According to r²SCAN+U, Co1 Fe2 Mg1 Mo2 O8 (space group C2/m, monoclinic) has a gain of the lowest order found, collinear or not, over the try's own of 9.8 meV per magnetic atom, a gain of a non-collinear order with the crystal held of 3.3 meV per magnetic atom, a gain of a non-collinear order over the lowest collinear one of 9.8 meV per magnetic atom, a gain of a non-coplanar order over the lowest flat or collinear one of 0.0 meV per magnetic atom and a lead of the lowest order, collinear or not, over parallel spins of 227 meV per magnetic atom. According to r²SCAN+U+rVV10, Fe4 I6 S1 (space group C2, monoclinic) has a gain of the lowest order found, collinear or not, over the try's own of 0.0 meV per magnetic atom, a gain of a non-collinear order with the crystal held of 0.0 meV per magnetic atom, a gain of a non-collinear order over the lowest collinear one of 0.0 meV per magnetic atom, a gain of a non-coplanar order over the lowest flat or collinear one of 0.0 meV per magnetic atom, a lead of the lowest order, collinear or not, over parallel spins of 39 meV per magnetic atom and a magnetisation with spins free to turn of 0.00 T. According to r2SCAN, barium ruthenium oxide (Ba₃RuO₆) (space group P2₁/c, monoclinic) has a gain of the lowest order found, collinear or not, over the try's own of 0.0 meV per magnetic atom, a gain of a non-collinear order with the crystal held of 0.0 meV per magnetic atom, a gain of a non-collinear order over the lowest collinear one of 0.0 meV per magnetic atom, a gain of a non-coplanar order over the lowest flat or collinear one of 0.0 meV per magnetic atom, a lead of the lowest order, collinear or not, over parallel spins of 1 meV per magnetic atom and a magnetisation with spins free to turn of 0.00 T. At the r²SCAN+U level, MnFe6In3GaTiO18 (space group P312) shows a gain of the lowest order found, collinear or not, over the try's own of 12.3 meV per magnetic atom, a gain of a non-collinear order with the crystal held of 14.7 meV per magnetic atom, a gain of a non-collinear order over the lowest collinear one of 12.3 meV per magnetic atom, a gain of a non-coplanar order over the lowest flat or collinear one of 0.0 meV per magnetic atom and a lead of the lowest order, collinear or not, over parallel spins of 208 meV per magnetic atom. According to r²SCAN+rVV10, manganese sulfide (MnS) (space group R-3m, rhombohedral) has a gain of the lowest order found, collinear or not, over the try's own of 0.0 meV per magnetic atom, a gain of a non-collinear order with the crystal held of 2.3 meV per magnetic atom, a gain of a non-collinear order over the lowest collinear one of 0.0 meV per magnetic atom, a gain of a non-coplanar order over the lowest flat or collinear one of 0.0 meV per magnetic atom, a lead of the lowest order, collinear or not, over parallel spins of 281 meV per magnetic atom and a magnetisation with spins free to turn of 0.00 T. At the r²SCAN+U level, Fe7O8 (space group P-1) shows a gain of the lowest order found, collinear or not, over the try's own of 1.5 meV per magnetic atom, a gain of a non-collinear order with the crystal held of 0.0 meV per magnetic atom, a gain of a non-collinear order over the lowest collinear one of 0.0 meV per magnetic atom, a gain of a non-coplanar order over the lowest flat or collinear one of 0.0 meV per magnetic atom, a lead of the lowest order, collinear or not, over parallel spins of 43 meV per magnetic atom and a magnetisation with spins free to turn of 0.00 T. At the r²SCAN+rVV10 level, manganese sulfide (Mn₃S₄) (space group C2/m, monoclinic) shows a gain of the lowest order found, collinear or not, over the try's own of 0.0 meV per magnetic atom, a gain of a non-collinear order with the crystal held of 0.0 meV per magnetic atom, a gain of a non-collinear order over the lowest collinear one of 0.0 meV per magnetic atom, a gain of a non-coplanar order over the lowest flat or collinear one of 0.0 meV per magnetic atom, a magnetisation with spins free to turn of 0.00 T and a net moment per magnetic atom with spins free to turn of 0.00 μB. According to r²SCAN+rVV10, manganese disulfide (MnS₂) (space group P-3m1, trigonal) has a gain of the lowest order found, collinear or not, over the try's own of 2.9 meV per magnetic atom, a gain of a non-collinear order with the crystal held of 4.5 meV per magnetic atom, an angle between the nearest spins that lie on no one line of 60 °, a gain of a non-collinear order over the lowest collinear one of 2.9 meV per magnetic atom, a gain of a non-coplanar order over the lowest flat or collinear one of 0.0 meV per magnetic atom and a lead of the lowest order, collinear or not, over parallel spins of 4 meV per magnetic atom. At the r²SCAN+U level, sodium iron scandium oxide (Na₂FeSc₃O₇) (space group P6₃/mmc, hexagonal) shows a gain of the lowest order found, collinear or not, over the try's own of 18.3 meV per magnetic atom, a gain of a non-collinear order with the crystal held of 23.5 meV per magnetic atom, an angle between the nearest spins that lie on no one line of 120 °, a gain of a non-collinear order over the lowest collinear one of 18.3 meV per magnetic atom, a gain of a non-coplanar order over the lowest flat or collinear one of 0.0 meV per magnetic atom and a lead of the lowest order, collinear or not, over parallel spins of 289 meV per magnetic atom. According to r²SCAN+U, F5 Fe2 K1 O1 (space group P4/mmm, tetragonal) has a gain of the lowest order found, collinear or not, over the try's own of 0.0 meV per magnetic atom, a gain of a non-collinear order with the crystal held of 0.0 meV per magnetic atom, a gain of a non-collinear order over the lowest collinear one of 0.0 meV per magnetic atom, a gain of a non-coplanar order over the lowest flat or collinear one of 0.0 meV per magnetic atom, a lead of the lowest order, collinear or not, over parallel spins of 210 meV per magnetic atom and a magnetisation with spins free to turn of 0.00 T. At the r²SCAN+U level, SrLaMnSbO6 (space group Pc) shows a gain of the lowest order found, collinear or not, over the try's own of 0.0 meV per magnetic atom, a gain of a non-collinear order with the crystal held of 0.0 meV per magnetic atom, a gain of a non-collinear order over the lowest collinear one of 0.0 meV per magnetic atom, a gain of a non-coplanar order over the lowest flat or collinear one of 0.0 meV per magnetic atom, a lead of the lowest order, collinear or not, over parallel spins of 14 meV per magnetic atom and a magnetisation with spins free to turn of 0.00 T. According to r²SCAN+U, protactinium molybdenum oxide (PaMo₃O₁₀) (space group P6mm, hexagonal) has a gain of the lowest order found, collinear or not, over the try's own of 0.0 meV per magnetic atom, a gain of a non-collinear order with the crystal held of 0.0 meV per magnetic atom, a gain of a non-collinear order over the lowest collinear one of 0.0 meV per magnetic atom, a gain of a non-coplanar order over the lowest flat or collinear one of 0.0 meV per magnetic atom, a lead of the lowest order, collinear or not, over parallel spins of 0.0 meV per magnetic atom and a magnetisation with spins free to turn of 0.19 T.